Calculated properties

Calculations on the (010) face of orthorhombic NiTi [Pnma] (8.1 Å film) with r²SCAN yield an electronic DOS in a window of about ±0.2 eV centered on the Fermi energy of 1.024 states/eV per atom.